Hf3Ag [Pm-3n] / DFT (r2SCAN) / interband imaginary permittivity ε″ at 3 eV: 12 / interband imaginary permittivity ε″ at 5 eV: 5.7